{"compound": "zinc selenide", "space_group": "R3m", "method": "r²SCAN+D3(BJ)", "mean electronic relative permittivity": 6.319, "long-wavelength refractive index (mean over directions)": 2.514, "expt.": "ZnSe (F-43m): electronic permittivity = 5.7, refractive index = 2.4 (at 2500 nm)"}
{"compound": "PbSnSi₂O₈", "space_group": "C2/m", "method": "r²SCAN+rVV10", "formation energy [eV/atom]": -2.0}
{"compound": "ordered In₀.₅Ga₀.₅SeI", "space_group": "Cm", "system": "+1.5% (010) biaxial strain", "method": "r²SCAN+D3(BJ)", "longest distance from In to its first shell of neighbours [Å]": 2.691, "strain normal to the (010) plane [%]": -0.359}
{"compound": "ScYRb₂Se₂S₂", "space_group": "P2/m", "method": "GGA-PBEsol", "hole mass (harmonic mean over directions) [m_e]": 0.435, "shear modulus (Hill average) [GPa]": 27.49, "Young's modulus (Hill average) [GPa]": 68.35, "highest zone-centre vibration of the computed cell [cm⁻¹]": 270.2, "energy of mixing from Rb2YScSe4 and Rb2YScS4 in the P2/m structure [meV/atom]": 4.791, "Poisson's ratio (Hill average)": 0.243}
{"compound": "Pb3SSe2", "space_group": "P-3m1", "method": "LDA", "remark": "without LO-TO splitting", "highest zone-center phonon [cm-1]": 205}
{"compound": "Al₂Ga₂B₃Sb₇", "space_group": "I4̄m2", "method": "r²SCAN+D3(BJ)-ATM", "calculated smallest direct gap [eV]": 0.185}
{"compound": "Pt₈Zr", "space_group": "I4/mmm", "method": "r²SCAN", "volume [Å³/atom]": 16}
{"compound": "Al5AsSb4", "space_group": "R3m", "system": "at 6 GPa", "method": "r²SCAN", "volume [Å³/atom]": 26}
{"compound": "NbK₂AsO₆", "space_group": "Fm3̄m", "method": "HSE", "calculated smallest direct gap [eV]": 3.452}
{"compound": "Na3GaI4", "space_group": "I4/mmm", "method": "HLE16", "hole mass (harmonic mean over directions) [m_e]": 0.478}
{"compound": "Nb3WO6", "space_group": "R3", "method": "HSE", "volume [Å³/atom]": 11}
{"compound": "GaRh₂BaAs", "space_group": "I4mm", "system": "-1% (100) biaxial strain", "method": "GGA-PBEsol", "lowest optical phonon at the zone centre (negative if imaginary) [cm⁻¹]": 98.02}
{"compound": "titanium(IV) nitride", "space_group": "C2/m", "method": "GGA-PBEsol", "lowest optical phonon at the zone centre (negative if imaginary) [cm⁻¹]": 144.1}
{"compound": "Hg₃Mg₃S₄Se₂", "space_group": "P3m1", "method": "GGA-PBEsol", "lowest optical phonon at the zone centre (negative if imaginary) [cm⁻¹]": 18.73}
{"compound": "KHSe", "space_group": "R3m", "method": "optPBE-vdW", "volume [Å³/atom]": 26}
{"compound": "Sc2RuMg", "space_group": "P4/mmm", "system": "at 1.5 GPa", "method": "SCAN", "density of states within about 0.2 eV of the Fermi level [states/eV per atom]": 0.505, "mean Fermi velocity [10⁵ m/s]": 3.577}